{"compound": "hydroxylated monoclinic-phase HfO2(-111) slab with 2.3 on-top OH, 2.3 bridging OH and 2.3 H2O per nm²", "system": "reaction O-H* + MgCp2 → O-Mg(C5H5)* + CpH (first ligand exchange), 1.31 nm² cell", "method": "ωB97M-V//r²SCAN+rVV10", "remark": "r2SCAN+rVV10 missed its lab check on barriers; a higher saddle may lie on the way", "transition-state energy (relative to the separated reactants) [eV]": -0.81, "reverse barrier (from the adsorbed products) [eV]": 1.05}
{"compound": "fluorine interstitial defect in a-Ga-Zn-O, Ga/Zn = 1/1", "system": "at a site where it rests at charge -1 as a fluoride ion, with F bonded to Zn at 2.07 Å, Zn at 2.11 Å, Zn at 2.27 Å, Fermi level at the conduction band minimum, against ½F2", "method": "DFT-r2SCAN", "remark": "a learned potential made the glass; not checked against measurements; one site in one model", "formation energy (charge -1) [eV]": -3.50}
{"compound": "bilayer of GaSe-type GaInSe2 (Se-In-Ga-Se from the bottom) on GaSe-type GaInSe2 (Se-Ga-In-Se from the bottom) in AbbA BccB stacking", "system": "sites lettered from the bottom, anions in capitals", "method": "HSE06 on r²SCAN+rVV10 geometries", "remark": "not checked against measurements", "mean electrostatic potential at the upper layer's atoms minus the lower's [mV]": -5.7}
{"compound": "magnesium zinc selenide (MgZn7Se8)", "space_group": "F-43m, no. 216", "system": "Cu-for-Mg substitution (CuMg), an ordered alloy", "method": "DFT-HSE06", "distance from the Cu atom to its nearest neighbour, Se (charge 0) [Å]": 2.39, "displacement of the Cu atom from the lattice site (charge 0) [Å]": 0.03, "distance from the Cu atom to its nearest neighbour, Se (charge -1) [Å]": 2.41, "displacement of the Cu atom from the lattice site (charge -1) [Å]": 0.01}
{"compound": "2H-AlN", "system": "B-for-Al substitution neighboring a B-for-Al substitution (BAl–BAl), charge +1, spin 1/2, about C1 symmetry, nucleus: B with 4 N at 1.60 to 1.66 Å, part of the defect, 1.6 Å from the atom with the most spin", "method": "DFT-HSE06", "remark": "in a test radical the isotropic part was over 25% off the all-electron value", "principal ¹¹B hyperfine value (smallest in size) [MHz]": -17.7, "principal ¹¹B hyperfine value (middle in size) [MHz]": -24.9, "principal ¹¹B hyperfine value (largest in size) [MHz]": -26.2, "core-polarization part of the isotropic ¹¹B hyperfine coupling [MHz]": 2.12}
{"compound": "TiBr4 adsorbed on the CH3-precovered Al-terminated Al3Ti(110) surface (7.1 CH3/nm²)", "system": "1.4 nm² cell", "method": "rev-vdW-DF2", "remark": "this method missed its lab check on clean surfaces; an adsorbed state may be short-lived; the layer has a lower arrangement that the search missed; the search may have missed a lower arrangement of the layer; the layer is metastable", "adsorption energy (negative if bound) [eV]": -0.42}
{"compound": "amorphous InGaZnO4 with 6.9 OH per nm²", "system": "C atom (in C6H14O2Ti; bonded to H, O and 2 C; one of 2 alike) of the adsorbed product of the step O-H* + O-Ti(OiPr)3* → (O)2Ti(OiPr)2* + iPrOH (earlier: Ti(OiPr)4 binds at O-H and loses OiPr as iPrOH), coverage 0.86 per nm²", "method": "HSE06 ΔSCF on r²SCAN+rVV10 geometries", "remark": "not checked against measurements; one small patch, and a learned potential made the glass; the surface is metastable, as it has a lower form; the product may have lower forms", "core-level C 1s binding-energy shift (relative to C bonded to H, O and 2 C in gaseous Ti(OiPr)4) [eV]": -0.44}
{"compound": "substitutional Sb on the Ta site in amorphous Ta4N", "system": "mean over sites", "method": "DFT-r2SCAN", "remark": "not checked against measurements; a learned potential made the glass; other atoms move most in some hops; only 2 sites gave a value; sites were chosen for an easy hop of the host's atom", "barrier to hop into a neighbouring Ta vacancy [eV]": 1.49}
{"compound": "α-quartz SiO2(10-10) with a vicinal silanol density of 7.6 nm⁻²", "system": "etch step (*O)3Si(OH) + H2O(g) → (*O)2Si(OH)2 + *OH (H2O breaking the Si-O back bond, with a neighbouring group of the surface as the proton's relay), 1.31 nm² cell", "method": "HSE06-D3(BJ)//r²SCAN+rVV10", "calculated gap of the thin slab with its surface states (before the step) [eV]": 7.54, "highest occupied level of the slab (before the step, relative to vacuum) [eV]": -9.41, "lowest unoccupied level of the slab (before the step, relative to vacuum) [eV]": -1.87, "calculated gap of the thin slab with its surface states (with the products adsorbed) [eV]": 7.36}
{"compound": "m-ZrO2", "system": "Al-for-Zr substitution neighboring a Sc-for-Zr substitution (AlZr–ScZr), charge -1, spin 1/2, about C1 symmetry, nucleus: O with 1 Al at 2.05 Å, 1 Zr at 2.31 Å and 1 Sc at 2.37 Å, with the most spin", "method": "DFT-HSE06", "remark": "this charge is never the stable one", "net p spin on the atom (in its PAW sphere) [electrons]": 0.709}
{"compound": "rock-salt ZrN", "space_group": "Fm-3m", "system": "Pt migration by the vacancy mechanism, path: the lowest for long-range travel, on Zr's site, paired with a vacancy of Zr", "method": "DFT-PBEsol", "remark": "a rival form or path lies close; not checked against measurements", "migration barrier at a hydrostatic volume change of -1.5% [eV]": 3.326, "migration barrier at a hydrostatic volume change of +1.5% [eV]": 3.147, "migration barrier at -2% biaxial strain in the (001) plane in the most favourable orientation [eV]": 3.313, "migration barrier at +2% biaxial strain in the (001) plane in the most favourable orientation [eV]": 2.893, "migration barrier at -1% strain under uniaxial stress along [100] in the most favourable orientation [eV]": 3.235, "migration barrier at +1% strain under uniaxial stress along [100] in the most favourable orientation [eV]": 3.165}
{"compound": "SiMe3(NMe2) adsorbed on Si(111), with one OH on each top Si atom", "system": "coverage 0.87 per nm², intact", "method": "r²SCAN+rVV10", "remark": "an idealized termination", "net Bader charge on the adsorbate [e]": 0.09, "vacuum level shift on adsorption [eV]": -0.44}
{"compound": "Ta5N6", "space_group": "P63/mcm", "system": "In migration by the interstitial mechanism", "method": "optB86b-vdW on r²SCAN geometries", "remark": "not checked against measurements", "energy of the true interstitial above the lowest form, where it takes a host atom's site [eV]": 0.00}
{"compound": "amorphous indium gallium oxide with an atomic In:Ga ratio of 1:5", "system": "O atom (bonded to 3 Ga; 2.55 Å from the defect) at an O vacancy holding one H (charge +1; as H on metal; the missing O was bonded to 3 Ga; nearest metals Ga at 2.0 Å, Ga at 2.1 Å, Ga at 2.2 Å, In at 3.5 Å and In at 3.7 Å)", "method": "DFT-r2SCAN", "remark": "such values missed their lab check; a learned potential made the glass", "quadrupole coupling C_Q of ¹⁷O [MHz]": 4.68, "field-gradient asymmetry η": 0.60}
{"compound": "wurtzite GaN", "space_group": "P63mc", "system": "Mg on Ga's site next to Sn on Ga's site, charge 0", "method": "DFT-r2SCAN", "Bader charge of N (one atom 1.2 Å from the defect's centre) [e]": -1.69, "Bader charge of N (one atom 2.1 Å from the defect's centre) [e]": -1.73, "Bader charge of N (mean over 2 atoms 2.6 Å from the defect's centre) [e]": -1.60, "Bader charge of N (mean over 2 atoms 3.2 Å from the defect's centre) [e]": -1.72, "Bader charge of N (one atom 3.5 Å from the defect's centre) [e]": -1.61, "Bader charge of Ga (one atom 3.5 Å from the defect's centre) [e]": 1.61}
{"compound": "reaction HfCpCl2* → HfCpCl* + Cl* on Si-terminated HfSi(210) (axes b < c < a)", "method": "optB88-vdW//rev-vdW-DF2", "remark": "this method puts whole depositions too far uphill", "reaction energy (each species adsorbed separately) [eV]": 0.45}